{"formula": "YZn6Sb", "sg": "P4/mmm", "xc": "DFT-r2SCAN", "density [g/cm³]": 6.664, "mean distance to the nearest neighbour [Å]": 2.946, "lattice constant a [Å]": 6.143, "lattice constant c [Å]": 3.981, "mean distance from the Zn site to its 12 nearest neighbours [Å]": 2.988}
{"formula": "NbMoN", "sg": "P4/nmm, no. 129", "case": "-1% (001) biaxial strain", "xc": "MACE-MPA-0 (machine-learned potential)", "remark": "without LO-TO splitting", "highest zone-center phonon [cm-1]": 453}
{"formula": "HfSn2S5Se", "sg": "Cm", "case": "-4.5% uniaxial strain along [001]", "xc": "rVV10", "energy relative to the unstrained cell [meV/atom]": 6.185, "uniaxial stress, positive in tension [GPa]": -2.006}
{"formula": "RbLaAu2Br6", "sg": "R3, no. 146", "xc": "DFT-PBEsol", "formation energy [eV/atom]": -1.15}
{"formula": "Pb2SnCdSe4", "sg": "Pm", "xc": "MACE-MPA-0 (machine-learned potential)", "formation energy [eV/atom]": -0.44}
{"formula": "ordered Al0.75Ga0.25As0.25Sb0.75", "sg": "Pmm2, no. 25", "xc": "DFT-HSE06", "formation energy [eV/atom]": -0.32}
{"formula": "ordered AlSb0.75As0.25", "sg": "Pm-3m, no. 221", "xc": "DFT-r2SCAN", "volume [Å³/atom]": 22.2}
{"formula": "hexagonal diamond silicon", "sg": "P6_3/mmc, no. 194", "case": "-0.75% (0001) biaxial strain", "xc": "DFT-r2SCAN", "lowest optical phonon at the zone centre (negative if imaginary) [cm⁻¹]": 109.7, "mean lattice thermal conductivity at 300 K [W/(m K)]": 128.9, "lattice thermal conductivity across the c axis at 300 K [W/(m K)]": 134.1, "lattice thermal conductivity along the c axis at 300 K [W/(m K)]": 118.4, "mean lattice thermal conductivity at 300 K with a single isotope of each element [W/(m K)]": 136.3, "experiment": "unstrained Si (Fd-3m): thermal conductivity = 150 W/(m K) (bulk); unstrained Si (diamond, Fd-3m): thermal conductivity = 1.5 W/(cm K), thermal conductivity = 1.48 W/(cm K) (300 K)"}
{"formula": "Ni7Zn", "sg": "Fm-3m", "xc": "DFT-r2SCAN", "density of states within about 0.2 eV of the Fermi level [states/eV per atom]": 0.968, "spin polarisation near the Fermi level [%]": -65.87, "largest spin moment on one atom [μB]": 0.792}
{"formula": "Cu2ZnTiS2Se2", "sg": "Fmm2", "xc": "DFT-r2SCAN", "formation energy [eV/atom]": -0.82}
{"formula": "MgYPd2", "sg": "P4/mmm", "xc": "r2SCAN+rVV10", "density of states within about 0.2 eV of the Fermi level [states/eV per atom]": 0.370, "mean Fermi velocity [10⁵ m/s]": 7.301}
{"formula": "Sc2TiZnN", "sg": "P4/mmm, no. 123", "xc": "N12", "density of states within about 0.2 eV of the Fermi level [states/eV per atom]": 0.504}
{"formula": "Mo6BGe2", "sg": "P-31m, no. 162", "xc": "DFT (LDA)", "volume [Å³/atom]": 15.7}
{"formula": "ordered Mo0.5W0.5TiSi2", "sg": "Pmm2, no. 25", "xc": "SevenNet-l3i5 (machine-learned potential)", "lowest optical phonon at the zone centre (negative if imaginary) [cm⁻¹]": 71.94}
{"formula": "Lu3Cu2AgO6", "sg": "C2/m, no. 12", "xc": "r2SCAN+rVV10", "remark": "doubtful", "hole mass (harmonic mean over directions) [m_e]": 4.486}
{"formula": "CaZnGe", "sg": "P6_3mc, no. 186", "case": "P = 0.5 GPa", "xc": "DFT-PBEsol", "volume [Å³/atom]": 19.9}